r2SCAN+rVV10 predicts that InMe3 adsorbed on Ge(100)-(2×1), with one SH and one H on each dimer, and every SH on the same side of the row (coverage 0.78 per nm², intact) (remark: at best metastable, as a reacted form is lower in r2SCAN+rVV10) has a shortest bond from adsorbate In to surface S of 2.86 Å and a largest change in In-C bond length on adsorption of 0.023 Å.